DFT results

crystal & space group & case & theory & atomic volume [Å³/atom] \\
\hline
rhombohedral Cd2 Ge1 O6 Zn3 & R3, no. 146 & - & HISS & 13 \\
trigonal Cd1 Mg1 S1 Se1 & P3m1, no. 156 & under 2 GPa pressure & PBEsol & 25 \\
cubic Al1 Ba2 O6 Ta1 & Fm$\bar{3}$m, no. 225 & under 2 GPa pressure & r2SCAN & 13 \\
rhombohedral As5 Ga4 In1 & R3m, no. 160 & - & PBEsol & 24 \\